We ran r²SCAN+rVV10 on CuCd2GaSe4 (I-42m) and found that its area fraction of {001} facets in the Wulff shape is 1.3 %.

When Tl2BiAs (I-42d) is calculated with r²SCAN+rVV10 (remark: with most of the surface rearranged), the area fraction of {001} facets in the Wulff shape is 2 %.